Simulation summary

formula & space group & case & functional & remark & result \\
\hline
calcium ferrite-type CaAl$_{2}$O$_{4}$ & - & holes & r2SCAN + SOC & - & thermoelectric power at 300 K and a carrier density of 1e+18 cm⁻³ 625 μV/K; thermoelectric power at 300 K and a carrier density of 1e+19 cm⁻³ 427 μV/K; thermoelectric power at 300 K and a carrier density of 1e+20 cm⁻³ 236 μV/K; thermoelectric power at 300 K and a carrier density of 1e+21 cm⁻³ 90 μV/K \\
AgIn$_{5}$Te$_{8}$ & No. 111 & - & r2SCAN + SOC & The undoped crystal's own electrons and holes change the coefficient by 10 μV/K or more up to 10¹⁸ per cm³ at 600 K and up to 10¹⁹ at 900 K, and the second set's often at heavier doping and lower temperature too. Those values, of which some even have their sign reversed, hang on the gap, and on giving electrons and holes the same relaxation time. r2SCAN usually makes a gap too narrow. HSE06 gives these bands a gap of 0.90 eV & undoped thermopower at 300 K with ∇T along a -537 μV/K; undoped thermopower at 600 K with ∇T along a -332 μV/K; undoped thermopower at 900 K with ∇T along a -235 μV/K; intrinsic Seebeck coefficient along the c axis at 300 K -709 μV/K; intrinsic Seebeck coefficient along the c axis at 600 K -486 μV/K; intrinsic Seebeck coefficient along the c axis at 900 K -397 μV/K \\
ZnFeTi(PO$_{4}$)$_{3}$ & No. 161 & - & r2SCAN+U & - & F$_{vib}$ including zero-point energy at 50 K 91 meV/atom; F$_{vib}$ including zero-point energy at 100 K 89 meV/atom; F$_{vib}$ including zero-point energy at 200 K 82 meV/atom; F$_{vib}$ including zero-point energy at 298 K 68 meV/atom; F$_{vib}$ including zero-point energy at 600 K -6 meV/atom; F$_{vib}$ including zero-point energy at 1000 K -155 meV/atom \\
Zn$_{2}$MnO$_{4}$ & No. 95 & at a temperature of 600 K & r2SCAN+U & - & phonon frequency below which 50% of the heat is carried for a grain size of 100 nm 67 cm⁻¹; phonon frequency below which 90% of the heat is carried for a grain size of 100 nm 153 cm⁻¹ \\
SrTaO$_{2}$N (strontium tantalum oxynitride) & No. 9 & at a temperature of 600 K & r2SCAN & - & phonon frequency below which 50% of the heat is carried for a grain size of 100 nm 138 cm⁻¹; phonon frequency below which 90% of the heat is carried for a grain size of 100 nm 609 cm⁻¹ \\
In$_{4}$GeS$_{3}$ & No. 139 & - & r2SCAN + SOC & The undoped crystal's own electrons and holes change the coefficient by 10 μV/K or more up to 10²¹ per cm³ at 300 K, up to 10²¹ at 600 K and up to 10²¹ at 900 K, and the second set's often at heavier doping and lower temperature too. Those values, of which some even have their sign reversed, hang on the overlap, and on giving electrons and holes the same relaxation time. r2SCAN can close a real gap. HSE06 gives these bands no gap & intrinsic S at T = 300 K (DOS scattering model) 9 μV/K; intrinsic S at T = 600 K (DOS scattering model) 14 μV/K; intrinsic S at T = 900 K (DOS scattering model) 17 μV/K \\
Ca$_{2}$Ti$_{3}$O$_{8}$ & No. 12 & - & r2SCAN & - & max. polar LO freq. 756 cm⁻¹ \\
Sr$_{2}$P$_{2}$Se$_{6}$ & No. 14 & - & r2SCAN+rVV10 & without LO-TO splitting & top zone-centre optical mode 485 cm⁻¹ \\